DFT (PBEsol) run on RhGdH6 [R-3m] finished: volume = 8.0 Å³ per atom
PBEsol+SOC run on CuAu2Si [P4/mmm] finished: density of states within about 0.2 eV of the Fermi energy = 0.305 states/eV per atom, average Fermi velocity = 8.784 10⁵ m/s
WC run on CoMnZrGe [F-43m] (remark: without LO-TO splitting) finished: top zone-centre optical mode = 247 1/cm
r2SCAN meta-GGA run on K2Ca2IBr5 [Amm2] (remark: doubtful) finished: hole effective mass mh* harmonically averaged over directions = 1.462 m₀
DFT (PBEsol) run on Ca4SeS5 [Cm] finished: softest optical mode frequency at q = 0 (negative if unstable) = 62.13 1/cm, relative permittivity εr (electronic contribution, averaged over directions) = 8.657, directionally averaged long-wavelength refractive index = 2.942
PET-OMat-S (machine-learned potential) run on Nb2Co [I4/mcm] finished: softest optical mode frequency at q = 0 (negative if unstable) = 134.3 1/cm
HSE06 hybrid DFT run on GaCuYMg [F-43m] finished: volume = 19.3 Å³ per atom
rev-vdW-DF2 run on HgTe [F-43m], under uniaxial strain of +2% in the [111] direction finished: softest optical mode frequency at q = 0 (negative if unstable) = 100.7 1/cm
DFT (PBEsol) run on CuAuZr2 [P4/mmm] (remark: without LO-TO splitting) finished: top zone-centre optical mode = 211 1/cm
r2SCAN meta-GGA run on BeS [P4_2/mnm] finished: softest optical mode frequency at q = 0 (negative if unstable) = 71.74 1/cm, orientation-averaged phonon thermal conductivity at 300 K = 67.17 W m-1 K-1, κ_lat ⊥ c at 300 K = 53.76 W m-1 K-1, phonon thermal conductivity along the c-axis at 300 K = 94.01 W m-1 K-1, κl,avg (300 K, no isotope scattering) = 70.10 W m-1 K-1
r2SCAN meta-GGA run on Ta4Sr2CaBa5O18 [P-6] (remark: doubtful: the cell and its end members may not have kept one structure) finished: mixing energy relative to Ba3SrTa2O9 and Ca3SrTa2O9 in the P63/m structure = 33.17 meV atom⁻¹
r2SCAN meta-GGA run on Ge2As2Te5 [P-3m1] finished: calculated E_gap = 0.31 eV
PBEsol+DMFT run on TiSn2Se6 [C2/m], on the lattice of ZrSn2Se6 finished: largest local d moment surviving at long times in the paramagnet = 0.046 Bohr magnetons, instantaneous d-shell moment (maximum over sites) = 1.421 Bohr magnetons
PET-OMat-S (machine-learned potential) run on MgLuNO [P4/mmm] finished: incompressibility = 159 GPa
HSE06 hybrid DFT run on MoSi2-type Ti2Pd [I4/mmm], -2.25% uniaxial strain along [100] (remark: without LO-TO splitting) finished: top zone-centre optical mode = 331 1/cm
PET-OMat-S (machine-learned potential) run on Al3B3As4Sb2 [P3m1] finished: volume = 20.4 Å³ per atom